First-principles data

AgNi2AsO6 in R3, Pb substituting for Ag, 1 in 4 by SOGGA → cell spin magnetic moment 8.919 Bohr magnetons, maximum local spin moment 1.540 Bohr magnetons
tetragonal Mg₃Rh₂Cu in No. 123 by PET-OMAD-S (machine-learned potential) → B0 102 GPa
cubic Pu₃Ga by r2SCAN (remark: not the ground state) → density of states N(E) averaged over approximately EF ± 0.2 eV 0.909 states/eV per atom, average band velocity magnitude at EF 2.256 10⁵ m/s, spin polarization P close to the Fermi level 47.30 %, maximum local spin moment 5.548 Bohr magnetons
triclinic CsRbAgAuSSe in No. 1 by HSE06 (remark: doubtful: two programs disagree under PBEsol) → hole conductivity effective mass (directional harmonic mean) 0.885 m_e
tetragonal Hg₂SiS₄ (101) in No. 121, 5.0 Å film by HSE06 → calculated E_gap 3.22 eV
cubic TaFeRhZn in No. 216 by MACE-MPA-0 (machine-learned potential) → cell volume per atom 14.0 A^3/atom
rhombohedral Zn₇S₅SeTe in No. 160, neutral point defect V_Zn (site 2 of 7), 42-atom cell, from the pure elements by PBEsol → formation energy 2.39 eV
monoclinic Cu₆Pd₂Sn₃ in No. 12 by PET-OMat-S (machine-learned potential) → B0 109 GPa
tetragonal TiPd₂ in No. 139 by HSE06 → density of states N(E) averaged over approximately EF ± 0.4 eV 0.442 states/eV per atom
cubic ReSTe in No. 216, point defect Rh_Re, 1 in 16 by SCAN → calculated energy gap between occupied and unoccupied states 0.181 eV
tetragonal BaIr₂Sn₂ in No. 129 by PET-MAD-S 1.6 (machine-learned potential) → elastic modulus C44 34.70 GPa, Poisson's ratio (Voigt–Reuss–Hill average) 0.343, polycrystalline longitudinal sound velocity 3.563 km s⁻¹, polycrystalline transverse sound velocity 1.742 km s⁻¹, Debye temperature derived from elastic moduli 203.7 K
tetragonal SrPtAgGa₂ (100) in No. 129, 6.6 Å film by HSE06 → WF 3.61 eV
hexagonal ScSH (11-20) in No. 187, 5.2 Å film by WC → calculated smallest valence-to-conduction band gap at the same k-point 0.915 eV
monoclinic Y₆BiSe₅ (010) in No. 12, 18.4 Å film by r2SCAN → WF 2.70 eV
Ca2HfTaN4 in P2/m by r2SCAN → density of states N(E) averaged over approximately EF ± 0.4 eV 0.197 states/eV per atom
monoclinic In₂Ga₂Al₃N₇ in No. 8, neutral point defect Ga_Al (site 1 of 3), 28-atom cell, from the pure elements by HSE06 → formation energy 1.94 eV
monoclinic Ti₂Nb₃N₅ (010) in No. 12, 6.5 Å film by HSE06 → density of states N(E) averaged over approximately EF ± 0.2 eV 0.332 states/eV per atom
cubic calcium metasilicate perovskite in No. 221, point defect Sr_Ca, 25% Sr by evGW@r²SCAN → calculated width of the largest electronic gap close to EF 6.868 eV, calculated energy gap between occupied and unoccupied states 6.868 eV
tetragonal ZrTiNbSb in No. 139 by PET-OMat-S (machine-learned potential) → E_form -0.33 eV/atom
tetragonal La₂Ni₂Ga (100) in No. 127, 3.6 Å film by r2SCAN → mean NN distance 2.479 angstrom, slab thickness between the outermost nuclei 2.928 angstrom, shortest interatomic distance 2.442 angstrom
tetragonal Hf₄C₃N (110) in No. 123, 9.2 Å film by rev-vdW-DF2 → WF 3.77 eV
tetragonal Pt₂Ni₃Al₅ (110) in No. 123, 6.3 Å film by HISS → density of states N(E) averaged over approximately EF ± 0.2 eV 0.294 states/eV per atom
Pt7ZnCu in P312 by PET-OMAD-S (machine-learned potential) → cell volume per atom 14.5 A^3/atom
Sn₄GeS₅Se₅, neutral point defect V_S (site 1 of 5) in a sheet, 30-atom cell by r2SCAN → thickness d from the bottommost to the topmost atom 3.494 angstrom, average outward displacement of the defect's nearest neighbors 0.180 angstrom, maximum displacement of a host atom from its unrelaxed position 0.347 angstrom
rhombohedral Bi₃Se₄ in No. 166, point defect Sn_Bi (site 2 of 2), 1 in 12 by rVV10 → substitutional energy -0.60 eV
tetragonal Ba₃LaAg₄ in No. 123 by MACE-MPA-0 (machine-learned potential) → lowest ω_opt(Γ) (< 0 if imaginary) 25.04 cm-1
orthorhombic Cs₂AgCuO₄ in No. 38, neutral point defect V_Cu, 32-atom cell by r2SCAN → cell spin magnetic moment 3 Bohr magnetons
orthorhombic InAlB₂P₄ in No. 25, neutral point defect V_P (site 1 of 3), 32-atom cell by HISS → calculated energy gap between occupied and unoccupied states 0.000 eV, cell spin magnetic moment 1 Bohr magnetons, maximum local spin moment 0.179 Bohr magnetons
rhombohedral Ta₆Al₇ in No. 166 by HISS → density of states N(E) averaged over approximately EF ± 0.4 eV 0.490 states/eV per atom
Ag4B4TeSSe6 in P1 by M08-HX → energy at which optical absorption first reaches 10 per micrometre 5.168 eV, R at 589 nm 18.71 %, real part of the complex refractive index at 589 nm 2.525, 589 nm extinction coefficient 0.000, real part of the complex refractive index at 193 nm 3.601, 193 nm extinction coefficient 1.516
orthorhombic ordered Mg₀.₅Zn₀.₅Se (100) in No. 31, 4.1 Å film by r2SCAN → E_vac − E_VBM 6.39 eV
orthorhombic LaCo₂Ga₅ (100) in No. 71, 6.0 Å film by PBEsol → density of states N(E) averaged over approximately EF ± 0.2 eV 0.750 states/eV per atom